First-principles data

compound & system & method & remark & result \\
\hline
clean Cu(111) & reaction PhPO3H2 → C6H6O3P* + H* (by C-H scission; PhPO3H2 = phenylphosphonic acid), simulation cell cross-section 0.88 nm² & RPBE//r2SCAN+rVV10 & not checked against measurements & energy of the adsorbed products relative to the separated reactants 1.87 eV \\
melt-quenched amorphous InGaZnO$_4$ (quench rate 270 K/ps) & Zn atom (bonded to 4 O; 3.94 Å from the defect) at interstitial H (charge -1; as H on metal; nearest metals Zn at 1.6 Å, In at 1.8 Å, Ga at 2.5 Å, Zn at 3.0 Å and In at 3.2 Å) & r²SCAN & such values missed their lab check; a learned potential made the glass; usually not the lowest form at this charge & C_Q(⁶⁷Zn) 23.5 MHz; quadrupolar asymmetry 0.46 \\